{"compound": "(001) face of bare monoclinic WO3", "system": "ordered monolayer of the amine C18H39N (R-NH2 → RNH2*, R = octadecyl)", "method": "r2SCAN+rVV10 on rev-vdW-DF2 geometries", "remark": "not checked against measurements; a small difference, which magnifies errors", "reaction energy per added molecule (on going from 1.84 to 3.69 per nm², negative if favourable) [eV]": -3.2}
{"compound": "bare W(110) surface", "system": "inhibitor layer of pyridine (bound by pyridine → C5H4N* + ½ H2), 1.48 nm² cell", "method": "optB88-vdW//r2SCAN+rVV10", "remark": "r2SCAN+rVV10 missed its lab check on layers' densities and losses", "reaction energy per added molecule (from 0 to 0.7 per nm²) [eV]": -2.05, "reaction energy per added molecule (from 0.7 to 1.3 per nm²) [eV]": -2.00, "reaction energy per added molecule (from 1.3 to 2 per nm²) [eV]": -1.96, "reaction energy per added molecule (from 2 to 2.7 per nm²) [eV]": -1.90, "reaction energy per added molecule (from 2.7 to 3.4 per nm²) [eV]": -1.34, "reaction energy per added molecule (from 3.4 to 4 per nm²) [eV]": -1.10}
{"compound": "pristine Cu(111)", "system": "ordered monolayer of the sulfonic acid C6H6O3S (R-SO3H → RSO3* + ½ H2, R = phenyl)", "method": "rev-vdW-DF2", "remark": "not checked against measurements; a small difference, which magnifies errors", "reaction energy per added molecule (on going from 3.64 to 4.55 per nm², negative if favourable) [eV]": -1.8, "reaction energy per added molecule (on going from 4.55 to 5.21 per nm², negative if favourable) [eV]": 2.9}
{"compound": "bare TiN(100) surface", "system": "ordered monolayer of the phosphonic acid C12H11O3P (R-PO(OH)2 → RPO3H* + ½ H2, R = biphenyl-4-yl)", "method": "r2SCAN+rVV10 on rev-vdW-DF2 geometries", "remark": "not checked against measurements; a small difference, which magnifies errors", "reaction energy per added molecule (on going from 3.20 to 3.74 per nm², negative if favourable) [eV]": -5.1, "reaction energy per added molecule (on going from 3.74 to 4.48 per nm², negative if favourable) [eV]": -3.3}
{"compound": "α-quartz SiO2(0001) with 9.7 geminal silanols per nm²", "system": "ordered monolayer of the silanetriol C6H7F9O3Si (O-H* + R-Si(OH)3 → O-Si(OH)2R* + H2O, R = 1H,1H,2H,2H-perfluorohexyl)", "method": "r2SCAN+rVV10 on rev-vdW-DF2 geometries", "remark": "not checked against measurements; the silanes aren't cross-linked; a small difference, which magnifies errors", "reaction energy per added molecule (on going from 2.44 to 3.25 per nm², negative if favourable) [eV]": -0.6}
{"compound": "4H-SiC(0001), with one OH on each top Si atom", "system": "ordered monolayer of the silanetriol C12H28O3Si (O-H* + R-Si(OH)3 → O-Si(OH)2R* + H2O, R = dodecyl)", "method": "BEEF-vdW on rev-vdW-DF2 geometries", "remark": "not checked against measurements; on the hexagonally stacked one of this polytype's two terraces; the silanes aren't cross-linked; a small difference, which magnifies errors", "reaction energy per added molecule (on going from 3.49 to 4.07 per nm², negative if favourable) [eV]": -0.2, "reaction energy per added molecule (on going from 4.07 to 4.88 per nm², negative if favourable) [eV]": 3.4}
{"compound": "amorphous Al2O3 with 7.2 OH per nm²", "system": "inhibitor layer of 1,3-diisopropylimidazol-2-ylidene (bound by IiPr → IiPr*), 1.11 nm² cell", "method": "optB88-vdW//r2SCAN+rVV10", "remark": "r2SCAN+rVV10 missed its lab check on layers' densities and losses; one more molecule would fit; one patch of a glass that a learned potential made; the slab has a lower form", "reaction energy per added molecule (from 0 to 0.9 per nm²) [eV]": -2.22, "reaction energy per added molecule (from 0.9 to 1.8 per nm²) [eV]": -0.91}
{"compound": "pristine Ru(0001)", "system": "ordered monolayer of the thiol C6H6S (R-SH → RS* + ½ H2, R = phenyl)", "method": "BEEF-vdW on rev-vdW-DF2 geometries", "remark": "not checked against measurements; a small difference, which magnifies errors", "reaction energy per added molecule (on going from 3.17 to 3.97 per nm², negative if favourable) [eV]": -3.4, "reaction energy per added molecule (on going from 3.97 to 4.54 per nm², negative if favourable) [eV]": -1.2}
{"compound": "(-111) face of bare monoclinic ZrO2", "system": "ordered monolayer of the thiol C6H6S (R-SH → RS* + H*, R = phenyl, H* on a surface anion)", "method": "rev-vdW-DF2", "remark": "not checked against measurements; a small difference, which magnifies errors; at one density or more, protons moved, so the layer isn't quite the equation's product", "reaction energy per added molecule (on going from 2.25 to 4.51 per nm², negative if favourable) [eV]": -0.7}
{"compound": "amorphous HfO2 film surface with an areal OH density of 6.7/nm²", "system": "inhibitor layer of imidazole (bound by imidazole + OH* → C3H3N2* + H2O), 1.19 nm² cell", "method": "rev-vdW-DF2//r2SCAN+rVV10", "remark": "r2SCAN+rVV10 missed its lab check on layers' densities and losses; one patch of a glass that a learned potential made", "reaction energy per added molecule (from 0 to 0.8 per nm²) [eV]": 0.12, "reaction energy per added molecule (from 0.8 to 1.7 per nm²) [eV]": 0.49, "reaction energy per added molecule (from 1.7 to 2.5 per nm²) [eV]": 0.02}
{"compound": "pristine Mo(110)", "system": "ordered monolayer of the sulfonic acid C18H38O3S (R-SO3H → RSO3* + ½ H2, R = octadecyl)", "method": "r2SCAN+rVV10 on rev-vdW-DF2 geometries", "remark": "not checked against measurements; a small difference, which magnifies errors", "reaction energy per added molecule (on going from 3.58 to 4.09 per nm², negative if favourable) [eV]": -4.2, "reaction energy per added molecule (on going from 4.09 to 4.77 per nm², negative if favourable) [eV]": -4.8}
{"compound": "amorphous TiO2 film surface with an areal OH density of 4.1/nm²", "system": "inhibitor layer of ethanol (bound by EtOH + OH* → C2H5O* + H2O), 1.46 nm² cell", "method": "rev-vdW-DF2//r2SCAN+rVV10", "remark": "r2SCAN+rVV10 missed its lab check on layers' densities and losses; one patch of a glass that a learned potential made; sensitive to the site", "reaction energy per added molecule (from 0 to 0.7 per nm²) [eV]": -0.41, "reaction energy per added molecule (from 0.7 to 1.4 per nm²) [eV]": -0.32, "reaction energy per added molecule (from 1.4 to 2 per nm²) [eV]": -0.22, "reaction energy per added molecule (from 2 to 2.7 per nm²) [eV]": -0.02, "reaction energy per added molecule (from 2.7 to 3.4 per nm²) [eV]": -0.03, "reaction energy per added molecule (from 3.4 to 4.1 per nm²) [eV]": 0.12}
{"compound": "a-Si3N4 with 4.3 NH2/nm² and 4.3 NH/nm²", "system": "inhibitor layer of butanoic acid (bound by nPrCOOH + NH2* → C4H7O2* + NH3), 1.16 nm² cell", "method": "r2SCAN+rVV10", "remark": "this method missed its lab check on layers' densities and losses; one patch of a glass that a learned potential made; the slab has a lower form", "reaction energy per added molecule (from 0 to 0.9 per nm²) [eV]": -0.90, "reaction energy per added molecule (from 0.9 to 1.7 per nm²) [eV]": -0.70, "reaction energy per added molecule (from 1.7 to 2.6 per nm²) [eV]": -0.67, "reaction energy per added molecule (from 2.6 to 3.4 per nm²) [eV]": -0.51, "reaction energy per added molecule (from 3.4 to 4.3 per nm²) [eV]": -0.59}
{"compound": "bare Au(111)", "system": "ordered monolayer of the carboxylic acid C13H26O2 (R-COOH → RCOO* + ½ H2, R = dodecyl)", "method": "BEEF-vdW on rev-vdW-DF2 geometries", "remark": "not checked against measurements; without the herringbone reconstruction; a small difference, which magnifies errors", "reaction energy per added molecule (on going from 3.92 to 4.58 per nm², negative if favourable) [eV]": -1.6, "reaction energy per added molecule (on going from 4.58 to 5.49 per nm², negative if favourable) [eV]": 1.6}